Computed values

compound & space group & system & theory & remark & calculated band gap Eg [eV] \\
\hline
orthorhombic Ge1 Hf1 Mo1 & Pnma, orthorhombic & (010)-plane biaxial strain: +1% & HSE & - & 0.00 \\
rhombohedral Ba2 In1 Ni2 & R-3m, rhombohedral & P = 4 GPa & HSEsol & - & 0.00 \\
orthorhombic Ga1 In1 P1 Sb1 & Pmm2, orthorhombic & uniaxially strained by +1.5% along [100] & PBEsol+D3(BJ) & doubtful: the gap is so narrow that the bands may be crossed or inverted & 0.03 \\
Nb2Mn3Sn & R-3m & - & PBEsol+DMFT & - & 0.00 \\
tetragonal Cu2 La1 Sc1 & P4/mmm, tetragonal & - & WC & - & 0.00 \\
orthorhombic Ba1 In2 & Imma, orthorhombic & - & mBEEF & - & 0.00 \\
trigonal Mo2 S5 Se1 V1 & P3m1, trigonal & - & vdW-DF2 & - & 0.00 \\
Zr2SSe3 & P1 & - & HSE06+D3(BJ) & - & 1.11 \\
monoclinic As3 Ca2 Ge2 P1 & C2, monoclinic & - & B3PW91 & - & 1.66 \\
orthorhombic Hf1 Pd2 Sb6 Ta3 & Fmm2, orthorhombic & - & HSE & - & 0.00 \\
ZrNb2WS8 & P3m1 & - & PBEsol+SOC & - & 0.00 \\
tetragonal Al1 Re1 Sn1 & I4mm, tetragonal & - & SOGGA & - & 0.22 \\
monoclinic Br8 Ca1 Ra2 Sr1 & C2/m, monoclinic & uniaxially strained by +3% along [010], zero transverse strain & HSE & - & 4.96 \\
rhombohedral Ba1 Ga1 Pd1 Sr1 & R3m, rhombohedral & P = 2 GPa & GGA-PBEsol & - & 0.00 \\
trigonal Al2 P1 Sb1 & P3m1, trigonal & uniaxially strained by -1.5% along [11-20] & HSE & - & 0.87 \\
trigonal Cd3 Mg5 S6 Se2 & P3m1, trigonal & - & r2SCAN+D3(BJ) & - & 1.73 \\
rhombohedral Au1 In2 Sb1 Sn2 & R-3m, rhombohedral & - & optB88-vdW & - & 0.00 \\
Ag2InGaGeO6 & C2 & - & vdW-DF3-opt1 & - & 0.73 \\
tetragonal Ag1 B1 Se2 & I-42d, tetragonal & - & r²SCAN & - & 2.13 \\
orthorhombic Al1 Ga2 P3 & Pmm2, orthorhombic & - & r2SCAN+rVV10 & - & 1.84 \\
tetragonal Ba1 F5 Y1 & P4/mmm, tetragonal & (001)-plane biaxial strain: -0.75% & r²SCAN & - & 7.35 \\
orthorhombic Ir1 O3 Sr2 & Immm, orthorhombic & same cell size and shape as Ba2IrO3 & r2SCAN-L & - & 0.00 \\
monoclinic Ca5 O6 V1 & C2/m, monoclinic & uniaxially strained by +1% along [010] & HSE & not the ground state & 2.78 \\
orthorhombic Al1 Ta1 W1 & Fmm2, orthorhombic & - & r2SCAN+SOC & - & 0.00 \\